[optB86b-vdW] Sn3AlAg12 (P4/mmm, tetragonal), Au-for-Ag substitution (AuAg) (site 1 of 5), x_Au = 8.33% (remark: doubtful): D(E) averaged from about 0.4 eV below to about 0.4 eV above E_F = 0.286 states/eV per atom
[r²SCAN+SOC] La2AsTe (R-3m, rhombohedral), Pb-for-As substitution (PbAs), x_Pb = 25%: D(E) averaged from about 0.4 eV below to about 0.4 eV above E_F = 0.402 states/eV per atom